DFT results

Q: What does PET-MAD-S 1.6 (machine-learned potential) give for Pd1 Te2 (space group P-3m1)?
A: The softest optical mode frequency at q = 0 (negative if unstable) is 78.75 cm^-1.

Task: estimate the PBEsol result for In2GaN3 (space group Immm) (on the lattice of Sc2GaN3) (remark: doubtful).
Answer: directionally averaged hole effective mass (harmonic mean) 0.418 mₑ